When W on Al's site in wurtzite AlN (P63mc) (charge +2, spin 1/2, about Cs symmetry, nucleus: Al with 4 N at 1.87 to 1.96 Å, 3.23 Å from the atom with the most spin) is calculated with DD-PBE0 on HSE06 geometries, the quadrupole coupling eQVzz/h of ²⁷Al is 6.27 MHz and the net spin on the atom (in its Voronoi cell) is 0.013 electrons.